Q: What does SevenNet-0 (machine-learned potential) give for Ga2SeSTe [Cc, monoclinic]?
A: The V/N is 28.8 Å³/atom.

Task: estimate the MACE-MPA-0 (machine-learned potential) result for Cu2InSb [Pmc21].
Answer: V/N 18.8 Å³/atom

Q: What does hybrid DFT (HSE06) give for YBi2Cu3O6 [C2/m]?
A: The V/N is 16.5 Å³/atom.

Task: estimate the DFT-PBEsol result for BaAg2SnSeS2Te [P1].
Answer: V/N 27.1 Å³/atom

Q: What does DFT-PBEsol give for MgLaPdSi<sub>2</sub> [No. 119]?
A: The V/N is 18.8 Å³/atom.

Task: estimate the MACE-MPA-0+D3(BJ) (machine-learned potential) result for RbBaHgBi [No. 216].
Answer: V/N 37.7 Å³/atom

Q: What does hybrid DFT (HSE06) give for K5LiAs2 [R-3m]?
A: The V/N is 32.8 Å³/atom.

Q: What does r2SCAN+SOC give for RuZn2Si [P63/mmc]?
A: The V/N is 14.6 Å³/atom.

Q: What does vdW-DF2 give for Mg<sub>3</sub>SiS [No. 74]?
A: The V/N is 22.8 Å³/atom.

Q: What does PET-OMAD-S (machine-learned potential) give for ordered Ag<sub>2</sub>Sn<sub>0.5</sub>Si<sub>0.5</sub>STe<sub>2</sub> [No. 8]?
A: The V/N is 27.4 Å³/atom.

Q: What does DFT (r2SCAN) give for La6Pt4NiAuIn6 [P-62m]?
A: The V/N is 23.9 Å³/atom.

Q: What does DFT-PBEsol give for YCoGe2 [Cmcm]?
A: The V/N is 17.2 Å³/atom.

Task: estimate the PBEsol+D3 result for CsLiBr2 [Immm].
Answer: V/N 32.9 Å³/atom

Task: estimate the DFT (r2SCAN) result for Ba<sub>2</sub>PoMnO<sub>6</sub> [No. 225] (remark: not the ground state).
Answer: V/N 14.1 Å³/atom

Q: What does SevenNet-0 (machine-learned potential) give for MnRuNiGa [No. 216]?
A: The V/N is 12.9 Å³/atom.

Task: estimate the PET-OMAD-S (machine-learned potential) result for Sn2Si5GeC2 [Cm].
Answer: V/N 17.8 Å³/atom